Simulation summary

| Crystal | Space group | Case | Functional | Remark | Result |
|---|---|---|---|---|---|
| HfNiBi | F-43m | - | mBEEF | - | electronic density of states near the Fermi level (within about 0.2 eV) 0.561 states/eV per atom; Fermi velocity averaged over the Fermi surface 5.131 10⁵ m/s |
| Ga7P5Sb2 | R3m | - | PBEsol | - | C44 37.21 GPa; Voigt-Reuss-Hill Poisson ratio ν_VRH 0.261; Vickers hardness (empirical model) 6.037 GPa; isotropic aggregate VP 5.130 km s⁻¹; S-wave velocity of the polycrystalline material 2.916 km s⁻¹; Debye temperature (elastic) 342.6 K |
| Pd2PtSn | P4/mmm | - | LAK | - | heat of formation -0.41 eV/atom |
| KGaGeS4 | I-4 | - | PBEsol | - | G_VRH 12.88 GPa; polycrystalline Young's modulus (Hill) 32.57 GPa; C11 50.23 GPa; C12 12.37 GPa; C13 14.82 GPa |
| PbSi3 | P-4m2 | - | MS-PBEl | - | average volume per atom 24.5 Å3/atom |
| TiTaNbAl5 | P4/mmm | - | AM05 | - | electronic density of states near the Fermi level (within about 0.2 eV) 0.352 states/eV per atom |
| HfIrBi | F-43m | on the lattice of HfCoBi | HSE06 | - | calculated lowest direct bandgap 1.277 eV |
| ZnWN2 | P63/mmc | -0.75% biaxial strain in the (10-10) plane | PBEsol | - | average volume per atom 9.7 Å3/atom |
| Cu2ZnSiSSe3 | Cm | +0.8% biaxial strain in the (001) plane | HSE06 | - | average volume per atom 20.8 Å3/atom |
| Mn3HgTe4 | P1 | - | PBEsol | - | G_VRH 10.49 GPa; polycrystalline Young's modulus (Hill) 29.01 GPa; largest on-site spin moment 4.185 μB; Voigt-Reuss-Hill Poisson ratio ν_VRH 0.384; isotropic aggregate VP 3.038 km s⁻¹; S-wave velocity of the polycrystalline material 1.320 km s⁻¹ |
| K2TlGaSe6 | Cm | - | PET-OMat-S (machine-learned potential) | - | average volume per atom 30.9 Å3/atom |
| Zr4Ni4AlGaSb2 | I-4 | - | HSE06 | - | crystallographic density Dx 7.248 g/cm³; mean NN distance 2.562 Å; a 5.994 Å; unit cell dimension c 11.99 Å; Ga–neighbour distance averaged over the 10 closest atoms 2.823 Å; Al–neighbour distance averaged over the 10 closest atoms 2.816 Å |
| Zn3In2Te2 | R-3m | - | SevenNet-0 (machine-learned potential) | doubtful: it relaxed to a cell whose proportions differ from the given one's by over 8% | C44 7.64 GPa; Voigt-Reuss-Hill Poisson ratio ν_VRH 0.427; isotropic aggregate VP 2.317 km s⁻¹; S-wave velocity of the polycrystalline material 0.825 km s⁻¹; Debye temperature (elastic) 93.91 K |
| Zr3In | P6_3/mmc | - | HSE03 | - | softest optical mode frequency at q = 0 (negative if unstable) 99.42 cm⁻¹ |
| BeCd3Te4 | I-42m | - | HSE06 | - | average volume per atom 31.5 Å3/atom |
| Rb2LiRhBr6 | P-3m1 | - | SevenNet-0+D3(BJ) (machine-learned potential) | - | softest optical mode frequency at q = 0 (negative if unstable) 29.49 cm⁻¹ |